With MS0, we obtain for the (11-20) surface of GaAl5 (space group P-6m2) (8.5 Å film) a work function φ of 4.04 eV.
Calculations on a slab model of the (100) surface of C4Hf5N (around 11 Å thick, {310} surface in the parent cubic setting, substitutional O on the outermost C sites) with PBEsol yield a work function φ of 2.27 eV.
With PBEsol, we obtain for AlC2Nb2W (space group P63mc, No. 186) a density of states within about 0.4 eV of the Fermi energy of 0.394 states/eV per atom.
Calculations on a neutral N vacancy (site 2 of 3) in C2N3Nb3Ta2 (space group P3m1, No. 156) (relative to the pure elements, supercell of 40 atoms) with PET-OMat-S (machine-learned potential) yield a defect formation enthalpy ΔHf of 3.80 eV.